DFT results

compound & symmetry & functional & G [GPa] & Young's modulus [GPa] & Poisson's ratio & ρ [g/cm3] & bulk modulus under hydrostatic loading [GPa] & A_U \\
\hline
C10H9ClN2O & P-1, #2 & r2SCAN+rVV10 & 5.4 & 14.3 & 0.32 & 1.57 & 12.1 & 5.7 \\
La8Al & I4/mmm, #139 & r2SCAN meta-GGA & 12.7 & 33.1 & 0.30 & 6.16 & 27.5 & 2.0 \\
Ta4Au & Fmmm & r2SCAN meta-GGA & 49.6 & 137 & 0.39 & 17.2 & 198 & 1.7 \\
NiGaO3 & P-1, #2 & r2SCAN+U & 96.7 & 252 & 0.30 & 6.21 & 208 & 0.16 \\
SrMgGe2O6 & C2/c, #15 & r2SCAN meta-GGA & 58.4 & 148 & 0.27 & 4.68 & 106 & 0.09 \\
Cs4RhO5 & I4, #79 & r2SCAN meta-GGA & 12.7 & 32.8 & 0.30 & 5.17 & 26.8 & 0.78 \\
In15SnO24 & R-3, #148 & r2SCAN meta-GGA & 62.6 & 167 & 0.33 & 7.01 & 166 & 0.01 \\
Sc8C3O & R-3m, #166 & r2SCAN meta-GGA & 58.9 & 146 & 0.24 & 3.36 & 92.5 & 1.3 \\